magnesiochromite (magnesium chromite) was studied in AM05 (remark: in its own antiferromagnetic order), where its net magnetic moment μ equals 0.0 μB/atom.

Mn3Al2Si3O12 (Ia-3d) was studied in vdW-DF-cx (remark: in its own antiferromagnetic order), where its net magnetic moment μ equals 0.0 μB/atom.

cobalt gallate (CoGa2O4) (Imma, No. 74) was studied in revTPSS (remark: in its own antiferromagnetic order), where its net magnetic moment μ equals 0.0 μB/atom.

NaV2O5 (Pmmn, No. 59) was studied in HSEsol (remark: in its own antiferromagnetic order), where its net magnetic moment μ equals 0.0 μB/atom.